Computed values

According to HSE06 on r²SCAN geometries, an O atom (bonded to 4 In at 2.10 to 2.38 Å) in In-Ga-Zn oxide (amorphous, 2:1:1 metal atomic ratio) (quenched sample no. 1, free of defects) (remark: such values missed their lab check; a learned potential made the glass; the sign means little, as η is near 1) has a ¹⁷O NMR quadrupolar coupling parameter C_Q of -1.64 MHz.

At the r²SCAN on r²SCAN+rVV10 geometries level, the reaction P-O + HF → P-F + H-O of one molecule with one P-O bond in BPSG (Si28B6P4O75 model, Si:B:P = 14:3:2) (attack on P with 4 O ligands, at one bond of length 1.56 Å selected for a low TS, leaving O attached to 1 P and 1 Si at 147° relative to the bond) (remark: not checked against measurements; the glass is a bond-switching model) shows an encounter complex energy relative to the infinitely separated molecule and glass of -0.27 eV.